Simulation summary

Zr2Al3(100) in Fdd2, 11.9 Å film
functional: DFT-LDA
work function Φ: 4.04 eV